Simulation summary

Si: the Si(001) surface with 2 F and 1 Si added, structure ca9579 | PBEsol | energy relative to the starting structure: -3.19 eV